DFT results

[DFT-r2SCAN] MgNiPt4Zn4 (space group P21/m): bulk modulus B = 175 GPa
[DFT-r2SCAN] PdAl3 (space group Cmcm): bulk modulus B = 111 GPa
[DFT-r2SCAN] NaCu6Ta8O24 (space group Pm-3): bulk modulus B = 217 GPa
[DFT-r2SCAN] W7ReSi4 (space group P4mm): bulk modulus B = 285 GPa
[r2SCAN+U+rVV10] Co6Ta2Mo2O17 (space group R32): bulk modulus B = 81 GPa
[DFT-r2SCAN] Mg2CdS3 (space group Fdd2): bulk modulus B = 60 GPa
[DFT-PBEsol] UHf3C4 (space group P4/nmm): bulk modulus B = 223 GPa
[DFT-PBEsol] ScHf6TaGe16 (space group C2): bulk modulus B = 123 GPa
[r2SCAN+U] CuMg4O5 (space group C2/m): bulk modulus B = 156 GPa
[DFT-r2SCAN] Na5TlCo2Hf2V6O24 (space group C2): bulk modulus B = 75 GPa
[DFT-r2SCAN] Ti2MoTe2S4 (space group R-3m): bulk modulus B = 30 GPa
[DFT-r2SCAN] Nb6Ni16Ge3As4 (space group R-3m): bulk modulus B = 209 GPa